When a thin (010)-oriented layer of Sc2NiAs (about 9 Å thick (on the ordered crystal's own axes), with Au for the outermost Ni) is calculated with PBEsol, the magnetic moment is 0.10 μ_B/atom.